Simulation summary

Formula & Symmetry & Case & Method & Remark & Result \\
\hline
Ge–Si bond cleavage in Ge(SiH3)2(OH)-SiH3 (a cluster model of SiGe) by HF in aqueous solution & - & 3 more waters included explicitly, 1 mol dm⁻³ etchant, proceeds directly with no adduct & r²SCAN-D4/SMD//B3LYP-D4 & this method missed its lab check; the change with temperature is unreliable; ωB97M-V's barriers for Ge and SiGe are far above those from measured etch rates & base-10 logarithm of the per-bond Eyring rate in s⁻¹ at 80 °C and an etchant concentration of 1 mol L⁻¹ -10.8 \\
polar orthorhombic HfO2 (No. 29) with Al on 12.5% of cation sites, filling adjacent cation planes perpendicular to the b axis one after another, and compensating vacancies on 3.12% of O sites & - & fully relaxed Hf28Al4O62 supercell & r²SCAN+rVV10 & - & average QTAIM atomic charge of Al 2.59 e; average QTAIM atomic charge of Hf 2.73 e; average QTAIM atomic charge of O -1.40 e \\
clean α-Al2O3(0001) with an adsorbed F atom & - & θ = 0.73 nm⁻² & r²SCAN+rVV10 & the gap nearly closes, so it's sensitive to the cell and method & Bader charge on the adsorbate (net, positive for electron loss) -0.88 e; adsorption-induced change in vacuum level, ΔE_vac 0.60 eV; absolute Hirshfeld spin moment of the adsorbate 0.01 μ_B \\
AlN(0001) with every outermost Al singly capped (NH2:NH3 = 3:1), following NH2 → Br ligand exchange at 9.0 nm⁻² & - & A = 1.00 nm² per surface cell & r²SCAN+rVV10 & a rebuilt layer, which a real surface needn't reach; the polar slab has an unscreened field & mean net atomic charge (Bader) before modification, surface Al that gains 1 added Br neighbors 2.50 e; mean atoms-in-molecules (AIM) Bader charge after the modification for surface Al having 1 added Br in its coordination shell 2.48 e; initial mean bond distance to back-bonded N neighbors, intact bonds, for surface Al that takes up 1 added Br 1.898 Å; average length of the unbroken Al–N back bonds after surface modification, for surface Al atoms with 1 added Br attached 1.883 Å \\
amorphous SiO2 with 4.1 Si-CH3 per nm² & - & etch step (*O)2Si(CH3)2 + HF(g) + HF(g) → (*O)SiF(CH3)2 + *OH + HF(g) (HF breaking the Si-O back bond, with a second HF as the proton's relay), at the Si that starts bonded to O at 1.64, O at 1.65, C at 1.84 and C at 1.85 Å, whose 1.65 Å bond breaks, 1.45 nm² cell & r²SCAN+rVV10 & not checked against measurements; may include the release of crowding strain; one patch of a glass that a learned potential made; one site of one small amorphous model & E(separated products) − E(separated reactants) -0.71 eV; ΔE (separated reactants → adsorbed products) -0.95 eV \\
Si & - & complex of cobalt at an interstitial site and a substitutional aluminum dopant, defect charge 0, total spin 1, approximate point group C3v & DFT-HSE06 & - & integrated spin density summed over all Al sites 0.05 electrons; integrated spin density summed over all Co sites 1.79 electrons; integrated spin density summed over all Si sites 0.16 electrons \\
Al3Zr & Pm-3m & Zr_Al–V_Al defect complex & DFT-r2SCAN & this method missed its lab check on diffusion in compounds & E_f,eff (300 °C, stoichiometric composition) 1.78 eV \\
Al3Sc & Pm-3m & V_Sc–F complex, F coordination: 3 Al, incl. E_f(V_Sc) vs. elemental Sc, F source: F2 gas & DFT-r2SCAN & not checked against measurements & dissolution energy neglecting zero-point vibrations -0.54 eV; ZPE-corrected solution energy -0.52 eV \\